Simulation summary

ordered Mg₀.₂Hg₀.₄Cd₀.₄Se (space group C2, #5), neutral V(Se), Se-rich regime; r²SCAN+rVV10; energy of formation 2.04 eV
NiO (space group Fm3̄m, #225), neutral V(O), O-rich regime; DFT (r2SCAN); energy of formation 3.87 eV
MnIrO₄ (space group Cmmm, #65), neutral V(O), O-rich regime; DFT (r2SCAN); energy of formation 3.29 eV
NaYMgWO₆ (space group P2₁, #4), neutral V(O), O-rich regime; DFT (r2SCAN); energy of formation 5.94 eV
K₂PdSe₂ (space group Immm, #71), neutral V(Se), Se-rich regime; DFT (r2SCAN); energy of formation 2.69 eV
Ba₂Pd₂Ge (space group Fdd2, #43), neutral V(Ba), Ba-rich regime; r²SCAN+rVV10; energy of formation 1.87 eV
CaNb₂O₆ (space group Pbcn, #60), neutral V(O), O-rich regime; DFT (r2SCAN); energy of formation 5.78 eV
Sc2Ge2O7 (space group Fd-3m), neutral O vacancy, O-rich; DFT (r2SCAN); energy of formation 4.66 eV
chalcopyrite AgAlTe₂, neutral V(Ag), Ag-rich regime; r²SCAN+rVV10; energy of formation 0.58 eV
WMnPt6 (space group P4/mmm), neutral Pt vacancy, Pt-rich; DFT (r2SCAN); energy of formation 1.38 eV
o-MAX TiMo₂AlC₂, neutral V(C), C-rich regime; DFT (PBEsol); energy of formation 1.17 eV
CuGa(SO₄)₂ (space group C2/m, #12), neutral V(O), O-rich regime; hybrid DFT (HSE06); energy of formation 2.88 eV
HoTlIn (space group Cmmm), neutral Tl vacancy, Tl-rich; DFT (r2SCAN); energy of formation 0.68 eV
CuMg₂AlSe₄ (space group I4̄2m, #121), neutral V(Se), Se-rich regime; DFT (r2SCAN); energy of formation 3.92 eV
LaPdTl (space group P6̄2m, #189), neutral V(La), La-rich regime; DFT (r2SCAN); energy of formation 3.18 eV
Ca₃MgFe₂(CO₃)₆ (space group P1̄, #2), neutral V(Fe), Fe-rich regime; r²SCAN+U; energy of formation 2.99 eV